Calculated properties

HSE predicts that a rhenium atom occupying a silicon lattice site in 4H-SiC (space group P63mc, #186) (4H polytype, charge +2, spin 1/2, on the quasi-cubic site of Si, about C1 symmetry, nucleus: Si with 4 C at 1.87 to 1.92 Å, 3.17 Å from the atom with the most spin) (remark: the isotropic part lacks core polarization) has an eigenvalue of A(²⁹Si) closest to zero of -38.0 MHz, an intermediate-magnitude principal value of the ²⁹Si hyperfine tensor of -38.1 MHz and a ²⁹Si A-tensor eigenvalue of greatest magnitude of -53.3 MHz.